[MACE-MPA-0 (machine-learned potential)] half-Heusler TiNiGe in F4̄3m, no. 216: wavenumber of the lowest-lying optical phonon at the Brillouin zone centre (negative if imaginary) = 219.0 cm⁻¹
[PBEsol] hcp Ru in P63/mmc (remark: without LO-TO splitting): highest phonon wavenumber at q = 0 (without LO–TO splitting) = 267 cm⁻¹
[PBE] AlB₂N₃ in Cmc2₁, no. 36, under biaxial strain of +1.6% in the (010) plane, other dimensions fixed: E_strain = 6.812 meV per atom, average in-plane normal stress (+ tensile, − compressive) = 9.310 GPa
[PBE] Ta₂NbC₃ in P3̄m1, no. 164, 6 GPa: N(E_F) = 0.281 states/eV per atom
[PBE] IrAgCdSn in P2₁, no. 4, biaxially strained by -0.8% in the (100) plane: DOS within ~0.2 eV of E_F = 0.255 states/eV per atom, E_strain = 1.288 meV per atom, average in-plane normal stress (+ tensile, − compressive) = -1.191 GPa
[PET-OMat-S (machine-learned potential)] In₄B₄As₃Sb₅ in Pmm2, no. 25 (remark: without LO-TO splitting): highest phonon wavenumber at q = 0 (without LO–TO splitting) = 499 cm⁻¹
[PET-OMat-S (machine-learned potential)] Ba2Pd4PAs3 in P4mm: volume per atom = 22.4 Å³/atom
[PET-MAD-S 1.6 (machine-learned potential)] Cu₆InBi in Pmm2, no. 25: K_0 = 97 GPa